DFT results

At the LDA level, Ti4Ru2Ir in P-1 shows a density of states within about 0.4 eV of the Fermi level of 0.636 states/eV per atom.
According to r²SCAN, Mg2ScSbO6 in R3, no. 146 has a lattice constant a of 5.205 Å and a lattice constant c of 14.03 Å.
At the SevenNet-0 (machine-learned potential) level, neutral antisite Pt on the Au sublattice in BaMg2PtAu in I4mm, no. 107 (25-atom supercell, elemental reference states) shows a defect formation energy of -0.4 eV.
According to PBEsol, the (110) surface of Pt5Cu in P4/mmm (3.9 Å film) (remark: doubtful) has a density of states within about 0.2 eV of the Fermi level of 1.541 states/eV per atom.
According to r²SCAN, VW2CN2 in P3m1, no. 156 has a lattice constant a of 2.859 Å and a lattice constant c of 8.337 Å.
According to rVV10, a freestanding sheet of W2SeTe3 in Pm, no. 6 (4-layer-thick film) has a cleavage energy of 0.4 J/m².
According to WC, Pt substituting for Cu in Sc4ZrCu in P4/mmm (1 in 4) has a density of states within about 0.4 eV of the Fermi level of 1.373 states/eV per atom.
At the HSE06 level, the (1 1 0) face of zircon-type DyVO4 (film thickness 5.0 Å) shows an ionization potential of 8.6 eV.
According to r²SCAN, Cd3Zn3S2Te3Se in Pm, no. 6 has an energy of formation of -0.7 eV per atom.
According to r²SCAN, K2RbTlCd2Si2S8 in P222 has a volume of 25 Å³ per atom.
At the PBEsol level, Ti replacing Mn (next to 8 Al and 4 Mn) in Mn5Al8 in R3m, no. 160 (1 in every 10 substituted) shows a density of states within about 0.4 eV of the Fermi level of 0.740 states/eV per atom, a spin polarisation near the Fermi level of -7.77 %, a net spin moment of the cell of 2.547 μB and a largest spin moment on one atom of 1.296 μB.
According to PET-OMat-S (machine-learned potential), a neutral Ru vacancy defect in RuCo2NiAl4 in P4/mmm, no. 123 (32-atom supercell, elemental reference states) has a defect formation energy of 2.0 eV.
At the PBEsol level, the (0 0 1) face of NdP5 in P21/m, no. 11 (film thickness 5.2 Å) shows a spin polarisation near the Fermi level of 77.54 % and a largest spin moment on one atom of 3.128 μB.
According to rVV10, a sheet of WV3Se8 in Cm (1 layer) has an energy of formation of -0.5 eV per atom.
According to BEEF-vdW, the (1 1 0) face of Sc3Rh2Ag in P4/mmm, no. 123 (film thickness 9.0 Å) (remark: doubtful: it includes the strain energy of another functional's geometry) has a surface energy of 1.3 J/m².
According to BEEF-vdW, the (100) surface of MgZn4Se5 in I-4 (13.5 Å film) has an electron affinity of 4.8 eV.
At the PBEsol level, the (0 0 1) face of LaRuIn4 in Pmma, no. 51 (film thickness 14.8 Å) shows a density of states within about 0.2 eV of the Fermi level of 0.530 states/eV per atom.
At the PBEsol level, the (0 1 0) face of Sr2FeO3 in Immm, no. 71 (film thickness 7.6 Å) shows a density of states within about 0.2 eV of the Fermi level of 0.445 states/eV per atom, a spin polarisation near the Fermi level of -100 % and a largest spin moment on one atom of 2.929 μB.
According to r2SCAN+SOC, a neutral Hf vacancy defect (next to 3 C and 1 N) in Hf8C3N2 in C2/m, no. 12 (cell size N_atoms = 26) has a density of states within about 0.4 eV of the Fermi level of 0.373 states/eV per atom.
According to r2SCAN+D3(BJ)-ATM, P replacing O in SrZnO2 in P3121, no. 152 (1 in every 18 substituted) has a net spin moment of the cell of 1 μB and a largest spin moment on one atom of 0.373 μB.
At the HSE06 level, HfNb5Pd4Al6 in Amm2, no. 38 shows an energy of formation of -0.4 eV per atom.
At the r²SCAN level, Hf2ZrNi2Si3 in C2/m shows a lattice constant a of 9.841 Å, a lattice constant b of 3.834 Å, a lattice constant c of 12.91 Å and a β of the conventional cell of 90.06 °.
At the LDA level, Ba2ZrGeO6 in Fm-3m, no. 225 shows a calculated widest gap near the Fermi level of 3.826 eV and a calculated gap between filled and empty levels of 3.826 eV.
According to HSE06, the (0 0 1) face of IrBiO4 in P21/c, no. 14 (film thickness 7.3 Å) (remark: doubtful: it includes the strain energy of another functional's geometry) has a surface energy of 0.7 J/m².
At the r2SCAN+SOC level, Pd replacing Al (site 3 of 3) in WAl5 in P6322, no. 182 (1 in every 30 substituted) (remark: doubtful: the average over energy may be far from the value at the Fermi level itself, and can even change the other way) shows a density of states within about 0.4 eV of the Fermi level of 0.234 states/eV per atom.
According to HSE06, Cd replacing In in InGaP2 in R-3m, no. 166 (1 in every 8 substituted) (remark: doubtful: it includes the strain energy of another functional's geometry) has a substitution energy of 0.8 eV.
According to MACE-MPA-0 (machine-learned potential), a neutral Ta vacancy defect in TaPO5 in P4/nmm, no. 129 (28-atom supercell, elemental reference states) has a defect formation energy of 18.3 eV.
At the HSE06 level, Ga substituting for Cd (site 4 of 4) in MgCd2S3 in P3m1 (1 in 12) (remark: doubtful: it includes the strain energy of another functional's geometry) shows a substitution energy of 1.2 eV.
At the SOGGA level, the (1 1 0) face of Co2Pt2Cu in Imm2, no. 44 (film thickness 4.3 Å) (remark: doubtful: it includes the strain energy of another functional's geometry) shows a surface energy of 2.1 J/m².
According to r²SCAN, Y5As3 in P-31m has a density of states within about 0.4 eV of the Fermi level of 0.669 states/eV per atom.
According to r2SCAN+rVV10, Mo substituting for Si in ε-FeSi in P213 (1 in 16) has a net spin moment of the cell of 14.04 μB and a largest spin moment on one atom of 1.798 μB.
At the PET-OMAD-S (machine-learned potential) level, neutral Ne at an interstitial site in Pd2SnSe3 in P-3, no. 147 (36-atom supercell, elemental reference states) shows a defect formation energy of 2.1 eV.